formula, case, theory, remark, "energy of adsorption, negative when adsorption is favorable [eV]"
"SiH2(NHtBu)2 adsorbed on bare α-quartz SiO2(0001), closed by siloxane bridges", molecularly adsorbed at 0.70 per nm², ωB97M-V//r2SCAN+rVV10, not checked against measurements, -0.65